beta-arsenic telluride by r²SCAN+rVV10 => crystal density 6.24 g/cm³, decomposition energy (negative if stable) 17 meV atom⁻¹, cohesive energy Ec 2.72 eV/atom; vs measured: As2Te3 (C2/m): density = 6 g/cm³ (300 K), cohesive energy = 2.64 eV per atom (heats of formation)
B1 Cl2 K1 O3 Zn2 in R32, #155 by r2SCAN => crystal density 2.67 g/cm³, decomposition energy (negative if stable) -13 meV atom⁻¹, cohesive energy Ec 4.39 eV/atom
CsCl-type LuHg by r2SCAN => crystal density 13.17 g/cm³, decomposition energy (negative if stable) -93 meV atom⁻¹, cohesive energy Ec 2.91 eV/atom, electronic DOS g(EF) 0.52 per eV per atom
Ir2 Mg1 Rh1 in Imm2, #44 by r2SCAN => crystal density 14.87 g/cm³, decomposition energy (negative if stable) -10 meV atom⁻¹, cohesive energy Ec 5.64 eV/atom, electronic DOS g(EF) 0.47 per eV per atom